germanium nitride (Ge<sub>3</sub>N<sub>4</sub>) (No. 159) / r²SCAN / phonon free energy at 50 K 89 meV/atom / phonon free energy at 100 K 88 meV/atom / phonon free energy at 200 K 81 meV/atom / phonon free energy at 298 K 69 meV/atom / phonon free energy at 600 K 0.0 meV/atom / phonon free energy at 1000 K -144 meV/atom
BiAlCrO<sub>6</sub> (No. 102), at 300 K / r²SCAN / lattice thermal conductivity 9.4 W/m·K / lattice thermal conductivity κ<sub>l</sub> in the absence of isotopic disorder 9.4 W/m·K / lattice thermal conductivity at a crystallite size of 100 nm 5.8 W/m·K / lattice thermal diffusivity α<sub>L</sub> 3.3 mm²/s / isochoric volumetric heat capacity 2.87 MJ/(m³ K) / anharmonic phonon line width in % of frequency (heat-capacity-weighted average) 1.5